Calculated properties

Crystal  Space group  System  Method  Result  measured
PtPdCo2Si4  Pm  uniaxial strain ε = -1% along [010]  PBE  lattice constant a 5.323 Å; lattice constant b 3.383 Å; lattice constant c 5.960 Å; density 8.228 g/cm³; mean distance to the nearest neighbour 2.325 Å; shortest distance from Pt to its first shell of neighbours 2.435 Å  -
MgScAlO4  R3m  at 4 GPa  PBEsol  lattice constant a 3.219 Å; lattice constant c 24.64 Å; density 3.610 g/cm³; mean distance to the nearest neighbour 1.915 Å  -
WSnS4  Pmma  -  PBE+D3(BJ)  lattice constant a 11.15 Å; lattice constant b 3.351 Å; lattice constant c 6.428 Å; density 5.958 g/cm³; mean distance to the nearest neighbour 2.442 Å; shortest distance from S to its first shell of neighbours 2.362 Å  -
Ge6O  P-31m  at 10 GPa  PBEsol  lattice constant a 5.183 Å; density 6.984 g/cm³; mean distance to the nearest neighbour 2.248 Å; shortest distance from Ge to its first shell of neighbours 2.248 Å; longest distance from Ge to its first shell of neighbours 2.248 Å; change in volume -9.687 %  -
In2CTe  R-3m  at 1.5 GPa  PBE  lattice constant a 3.669 Å; lattice constant c 21.12 Å; density 7.471 g/cm³; mean distance to the nearest neighbour 2.612 Å; shortest distance from In to its first shell of neighbours 2.436 Å; longest distance from In to its first shell of neighbours 2.436 Å  -
Bi4Se3  R-3m  -  PBEsol  lattice constant a 4.265 Å; lattice constant c 39.47 Å; density 8.596 g/cm³; mean distance to the nearest neighbour 2.951 Å  a = 4.27, c = 39.97 Å (laitakarite type)
GeSiC2  P3m1  -1% biaxial strain in the (0001) plane  PBEsol  lattice constant a 3.118 Å; lattice constant c 10.35 Å; density 4.752 g/cm³; mean distance to the nearest neighbour 1.905 Å; shortest distance from Ge to its first shell of neighbours 1.930 Å; longest distance from Ge to its first shell of neighbours 1.990 Å  -
ordered Ti0.5Hf0.5O2  Cmmm  -  PBEsol  lattice constant a 6.622 Å; lattice constant b 6.676 Å; lattice constant c 3.093 Å; density 7.054 g/cm³; mean distance to the nearest neighbour 1.982 Å; shortest distance from O to its first shell of neighbours 1.954 Å  Ti0.5Hf0.5O2 (Pbcn): density 7.21 g/cm³